Calculated properties

Q: What does r2SCAN+U give for monoclinic V4BaO9 (P2/c, no. 13)?
A: The density is 4.79 g/cm³ and the energy relative to the most stable decomposition products is 7 meV/atom.

Q: What does r2SCAN+U give for orthorhombic NiSr2O3 (Immm, no. 71)?
A: The density is 5.53 g/cm³ and the energy relative to the most stable decomposition products is 46 meV/atom.

Q: What does r2SCAN meta-GGA give for monoclinic Bi6Ba5O18 (C2/m, no. 12)?
A: The density is 7.71 g/cm³, the energy relative to the most stable decomposition products is 9 meV/atom, the crystal binding energy relative to isolated atoms is 4.42 eV/atom and the DOS at EF is 0.10 per eV per atom.

Q: What does r2SCAN+U give for Tb2Ni2O7 (Fd-3m)?
A: The density is 7.61 g/cm³ and the energy relative to the most stable decomposition products is 90 meV/atom.

When InSbO4 (tetragonal, P42/mnm) is measured, the density is 6.89 g/cm³ (calculated from lattice parameters).
Task: estimate the r2SCAN+rVV10 result for InSbO4 (Cmmm).
Answer: density 6.81 g/cm³, energy relative to the most stable decomposition products 24 meV/atom and crystal binding energy relative to isolated atoms 4.57 eV/atom

Q: What does r2SCAN meta-GGA give for hexagonal AuSr2Si3 (P6/mmm, no. 191)?
A: The density is 5.36 g/cm³, the energy relative to the most stable decomposition products is 8 meV/atom, the crystal binding energy relative to isolated atoms is 4.19 eV/atom and the DOS at EF is 0.24 per eV per atom.

Q: What does r2SCAN meta-GGA give for orthorhombic MnCaSb3 (Pbcm, no. 57)?
A: The density is 5.93 g/cm³, the energy relative to the most stable decomposition products is 61 meV/atom, the crystal binding energy relative to isolated atoms is 3.09 eV/atom and the DOS at EF is 0.23 per eV per atom.

Q: What does GGA-PBEsol give for tetragonal Au3Ti (I4/mmm, no. 139)?
A: The density is 16.01 g/cm³, the energy relative to the most stable decomposition products is 61 meV/atom and the DOS at EF is 0.75 per eV per atom.